First-principles data

When O vacancy with added N near the amorphous Al2O3/amorphous InGaZnO4 interface (1.5 Å into the amorphous InGaZnO4 from interface 1) is calculated with HISS (remark: one site in one model; a metastable level in HSE06; the glass itself may hold the carrier; the same calculation in HSE06 missed its lab check), the Fermi level above the amorphous InGaZnO4 VBM at which charge states +1 and 0 have equal formation energy is 2.87 eV.

When the oxygen vacancy with 2 neighboring O replaced by 2 N near the interface between amorphous SiO2 and amorphous InGaZnO4 (model 2) (1.3 Å into the amorphous InGaZnO4 from interface 2) is calculated with hybrid DFT (HSE06) (remark: one site in one model; this method missed its lab check), the Fermi level above the amorphous InGaZnO4 VBM at which charge states +2 and 0 have equal formation energy is 1.33 eV.